Computed values

1. Zn2Fe3Ge (R-3m, No. 166), spins 120° order: LDA density of states within about 0.2 eV of the Fermi level 1.140 states/eV per atom, largest spin moment on one atom 1.439 μB, energy relative to the parallel start 172.9 meV per Fe atom